Calculated properties

When Nb3HfO8 (Pmmm) (+2% uniaxial strain along [100]) is calculated with DFT-r2SCAN, the longest center-to-vertex distance in the Hf coordination polyhedron is 2.068 Å and the mean lateral strain ε_lat is -0.686 %.

We ran DFT-r2SCAN on Sn3Pb4Si3 (Imm2) and found that its cell volume per atom is 32.6 Å³/atom.

We ran DFT (LDA) on KInAs (C2/m) (remark: doubtful: it includes the strain energy of another functional's geometry) and found that its heat of formation is -0.44 eV per atom.

We ran DFT-PBEsol on NaYSn2O6 (P4/mmm) (on the lattice of NaLaSn2O6) and found that its average electron effective mass is 0.21 m₀.